We ran linear response in PBEsol on CsCl-type ScPd and found that its electron-phonon coupling λ is 0.38.